Computed values

| Crystal | Case | Method | Remark | Result |
|---|---|---|---|---|
| hydroxylated α-cristobalite SiO2(101) (single silanols, 4.9 OH/nm²) | O atom (in C12H29O4Zr; bonded to H, C and Zr; donating an H bond to O) of reacted Zr(OiPr)4 (turned into C12H29O4Zr (with H from the slab, on O)), adsorbed at an areal density of 0.61/nm² | PBEsol ΔSCF on r2SCAN+rVV10 geometries | its lab check passed, but had no case like this; other products may be lower | BE(O 1s) relative to E_vac of the surface prior to adsorption (single-line experimental calibration) 538.32 eV; O 1s relative binding energy (substrate line set to zero) 0.38 eV |
| bare monoclinic-phase HfO2 (001) substrate | O atom (in C3H7O; bonded to C, and to Hf of the surface; accepting an H bond from O) of reacted iPrOH (split into C3H7O (on Hf) and H (on O)), adsorbed at an areal density of 0.95/nm² | r2SCAN ΔSCF on r2SCAN+rVV10 geometries | its lab check passed, but had no case like this; the surface is metastable, as it has a lower form; other products may be lower | BE(O 1s) relative to E_vac of the surface prior to adsorption (single-line experimental calibration) 536.65 eV; O 1s relative binding energy (substrate line set to zero) 0.60 eV; initial-state contribution to the substrate-referenced oxygen 1s binding-energy shift 0.05 eV; final-state component of the O 1s CLS (referenced to the substrate line) 0.55 eV |